Task: estimate the HISS result for an As atom occupying a Hg lattice site in stannite Cu2HgGeS4 (space group I-42m) (1 of 4 replaced).
Answer: calculated highest occupied to lowest unoccupied eigenvalue gap 0.000 eV

Task: estimate the PBEsol+SOC result for ScFeSi (space group I4/mmm).
Answer: density of states within about 0.2 eV of the Fermi energy 0.570 states/eV per atom

Task: estimate the DFT-r2SCAN result for a neutral Nb vacancy in NbMoS2Se2 (space group P-1) (24-atom cell) (remark: doubtful: the average over energy may be far from the value at the Fermi level itself, and can even change the other way).
Answer: density of states within about 0.4 eV of the Fermi energy 0.400 states/eV per atom

Q: What does DFT-PBEsol give for Zr2In (space group C2/m)?
A: The Debye temperature Θ_D from the average sound velocity is 230.0 K.

Task: estimate the DFT (LDA) result for a Ga atom occupying a Si lattice site (site 2 of 2) in ordered Sn1.5Si1.5N4 (space group C2) (1 of 6 replaced).
Answer: net spin magnetic moment per cell 1 Bohr magnetons and largest single-site spin moment (m_max) 0.060 Bohr magnetons

Q: What does r2SCAN+rVV10 give for a neutral Si antisite on the Ni site (4-fold site) in LaNi2Si2 (space group P4/nmm) (relative to the pure elements, supercell of 30 atoms)?
A: The formation energy E_f is 0.08 eV.

Q: What does rVV10 give for TiSn4Se10 (space group C2/m) (remark: without LO-TO splitting)?
A: The maximum zone-center phonon frequency (no LO-TO splitting) is 234 1/cm.

Task: estimate the DFT-r2SCAN result for the (11-20) surface of Pt3Cu4 (space group R3m) (6.7 Å film).
Answer: work function 4.67 eV

Task: estimate the HSE12s+SOC result for ScZr2NbC4 (space group Imma).
Answer: calculated band-gap energy 0.00 eV

Task: estimate the vdW-DF2 result for Sn substituting for Zn (8-fold site) in Au5AgZn4 (space group P4/mmm) (1 in 16).
Answer: density of states within about 0.4 eV of the Fermi energy 0.272 states/eV per atom

Q: What does DFT-HSE06 give for Mg8Bi(1 0 0) (space group I4/mmm) (14.6 Å thick film) (remark: doubtful: it includes the strain energy of another functional's geometry)?
A: The specific surface energy is 0.71 J m-2.

Task: estimate the HSE03 result for a two-dimensional crystal of TaVMo2O11 (space group R3m) (thickness 1 layer) (remark: doubtful).
Answer: VBM depth below vacuum 9.72 eV

Q: What does DFT-PBEsol give for CsThS2F(0 1 0) (space group P2_1/m) (8.4 Å thick film)?
A: The VBM depth below vacuum is 4.51 eV.

Task: estimate the DFT-r2SCAN result for a neutral N vacancy in LaZnAsN (space group P6_3mc) (supercell size: 32 atoms).
Answer: density of states within about 0.4 eV of the Fermi energy 0.604 states/eV per atom

Task: estimate the rev-vdW-DF2 result for NbS3-I (space group P-1).
Answer: V/N 19.1 A^3/atom

Q: What does DFT-r2SCAN give for a Bi atom occupying a Si lattice site in Ir3Si (space group I4/mcm) (with 12.5% bismuth)?
A: The lattice constant a is 5.269 Å, the c is 8.120 Å, the mean distance between the dopant and its 8 nearest neighbours is 2.683 Å and the lattice volume change on a per-atom basis is 2.727 %.

Q: What does DFT-PBEsol give for a Hf atom occupying a Ti lattice site in TiZn (space group P4/mmm) (1 of 16 replaced)?
A: The substitutional energy is 0.16 eV.

Task: estimate the MVS result for lead metastannate(1 0 0) (space group C2/m) (6.3 Å thick film).
Answer: VBM depth below vacuum 7.24 eV

Q: What does DFT-PBEsol give for a Ga atom occupying an In lattice site (site 2 of 3) in La3In5 (space group Cmcm) (with 5% gallium)?
A: The density of states within about 0.4 eV of the Fermi energy is 0.759 states/eV per atom.

Q: What does PET-OMAD-S (machine-learned potential) give for ordered In0.4Al0.6P0.6Sb0.4 (space group R3m) (remark: without LO-TO splitting)?
A: The maximum zone-center phonon frequency (no LO-TO splitting) is 418 1/cm.

Task: estimate the AK13 result for Y4N2STe2 (space group C2/m).
Answer: hole eff. mass (directional harmonic avg.) 0.482 m0

Task: estimate the DFT-HSE06 result for Ba2SiTe4 (space group Ama2).
Answer: calculated band-gap energy 2.07 eV

Q: What does HSE12 give for a (11-20) thin film of barium hexafluoronickelate(IV) (~11 Å thick, outermost F replaced by Br) (remark: doubtful: the run may have ended in a false, metastable or unconverged electronic or spin state)?
A: The calculated band-gap energy is 0.00 eV.

Task: estimate the BLYP result for ordered GaP0.6As0.4 (space group Imm2).
Answer: CBM effective mass 0.07 m0

Task: estimate the r2SCAN-L result for Hf2ZnC (space group R-3m).
Answer: density of states within about 0.4 eV of the Fermi energy 0.410 states/eV per atom

Q: What does PBEsol0 give for a neutral Cu interstitial defect in YSO (space group Cmce) (supercell size: 36 atoms)?
A: The calculated highest occupied to lowest unoccupied eigenvalue gap is 0.000 eV.

Q: What does HSE06+D3(BJ) give for a neutral S vacancy (site 3 of 3) in Hf4S3Se3Te2 (space group P1) (24-atom cell)?
A: The density of states within about 0.4 eV of the Fermi energy is 0.203 states/eV per atom.

Task: estimate the vdW-DF-cx result for Pd5Te (space group C2/m) (remark: doubtful: it includes the strain energy of another functional's geometry).
Answer: ΔH_f -0.13 eV per atom

Task: estimate the HSEsol result for a (001) thin film of SrIrIn2 (~8 Å thick, outermost In replaced by Cd).
Answer: calculated band-gap energy 0.00 eV

Q: What does DFT-HSE06 give for Rb4NaAgLi2Te4 (space group I-42m)?
A: The CBM effective mass is 0.22 m0.

Q: What does PET-MAD-S 1.6 (machine-learned potential) give for the (1 0 0) surface of imiterite (Ag2HgS2) (11.6 Å thick film)?
A: The specific surface energy is 0.42 J m-2.

Q: What does DFT (LDA) give for CaPt2Ga2 (space group P4/nmm)?
A: The density of states within about 0.2 eV of the Fermi energy is 0.447 states/eV per atom.